Computed values

Q: What does DFT (PBE) give for In2Al4AsPSb4 (P3m1) (+3.38% shear strain between [1-100] and [11-20])?
A: The strain-induced change in total energy is 2.498 meV atom⁻¹ and the shear stress is 0.867 GPa.

Task: estimate the MACE-MPA-0 (machine-learned potential) result for VMn$_3$O$_8$ (Pmmm, No. 47) (+0.5% isotropic strain within the (010) plane).
Answer: strain-induced change in total energy 0.483 meV atom⁻¹ and mean in-plane stress (negative in compression) 1.523 GPa

Q: What does MACE-MPA-0 (machine-learned potential) give for Sn2Ge5Si (R3m) (-3% biaxial strain in the (0001) plane)?
A: The strain-induced change in total energy is 15.27 meV atom⁻¹ and the mean in-plane stress (negative in compression) is -3.244 GPa.

Q: What does DFT (PBEsol) give for Cu$_4$OS (P$\bar{4}$3m, No. 215) (ε_[111] = -2%, uniaxial)?
A: The strain-induced change in total energy is 0.010 meV atom⁻¹ and the uniaxial stress (tension positive) is -0.024 GPa.

Task: estimate the DFT (r2SCAN) result for ScInN2 (P4/mmm) (-1% uniaxial strain along [110]).
Answer: strain-induced change in total energy 1.123 meV atom⁻¹ and uniaxial stress (tension positive) -2.829 GPa

Q: What does PET-MAD-S 1.6 (machine-learned potential) give for KI (Fm$\bar{3}$m, No. 225) (ε_[110] = -1%, uniaxial)?
A: The strain-induced change in total energy is 0.181 meV atom⁻¹ and the uniaxial stress (tension positive) is -0.134 GPa.

Q: What does GFN1-xTB (tight binding) give for WMoS2Se2 (Cm) (+1% biaxial strain in the (100) plane, other dimensions held)?
A: The strain-induced change in total energy is 2.197 meV atom⁻¹ and the mean in-plane stress (negative in compression) is 1.900 GPa.

Q: What does DFT (r2SCAN) give for cotunnite-type CaF$_2$ (ε_[010] = -2%, uniaxial)?
A: The strain-induced change in total energy is 1.978 meV atom⁻¹ and the uniaxial stress (tension positive) is -2.181 GPa.

Q: What does DFT (PBE) give for ordered Zn$_{0.5}$Cd$_{0.5}$Te (P$\bar{4}$m2, No. 115) (+1.2% isotropic strain within the (001) plane)?
A: The strain-induced change in total energy is 1.382 meV atom⁻¹ and the mean in-plane stress (negative in compression) is 0.591 GPa.

Task: estimate the MEAM (force field) result for CoPd (C2/m, No. 12) (-0.5% isotropic strain within the (100) plane).
Answer: strain-induced change in total energy 1.110 meV atom⁻¹ and mean in-plane stress (negative in compression) -2.789 GPa

Q: What does PET-OMat-S (machine-learned potential) give for MgZnSn$_2$O$_6$ (R3, No. 146) ((0001) biaxial strain, ε$_∥$ = +2%, ε$_⊥$ = 0)?
A: The strain-induced change in total energy is 10.88 meV atom⁻¹ and the mean in-plane stress (negative in compression) is 7.045 GPa.

Task: estimate the r2SCAN+D3(BJ) result for HgCl (I4/mmm, No. 139) (-1% isotropic strain within the (100) plane).
Answer: strain-induced change in total energy 0.605 meV atom⁻¹ and mean in-plane stress (negative in compression) -0.347 GPa

Task: estimate the DFT (PBE) result for ordered PtGe$_{0.5}$Si$_{0.5}$ (Pmn2$_1$, No. 31) (-0.75% isotropic strain within the (010) plane).
Answer: strain-induced change in total energy 1.219 meV atom⁻¹ and mean in-plane stress (negative in compression) -1.489 GPa

Q: What does PET-OMat-S (machine-learned potential) give for NiFe (P4/nmm, No. 129) (-1% isotropic strain within the (110) plane)?
A: The strain-induced change in total energy is 0.760 meV atom⁻¹ and the mean in-plane stress (negative in compression) is -1.143 GPa.

Task: estimate the GFN1-xTB (tight binding) result for Ti$_3$CN$_2$ (P$\bar{3}$m1, No. 164) (+3% shear, axes [0001] and [11$\bar{2}$0]).
Answer: strain-induced change in total energy 2.871 meV atom⁻¹ and shear stress 3.232 GPa

Task: estimate the AM05 result for CdHgIn$_2$Al$_2$O$_8$ (Pm, No. 6) (-1.6% isotropic strain within the (001) plane).
Answer: strain-induced change in total energy 4.485 meV atom⁻¹ and mean in-plane stress (negative in compression) -3.671 GPa